Computed values

| Formula | Symmetry | Case | Functional | Surface energy [J m⁻²] |
|---|---|---|---|---|
| Ru2GeSi | P21 | (100) surface, 14.4 Å film | MACE-MPA-0 (machine-learned potential) | 1.74 |
| CdHgSSe | P3m1 | (11-20) surface, 6.5 Å film | GGA-PBE | 0.19 |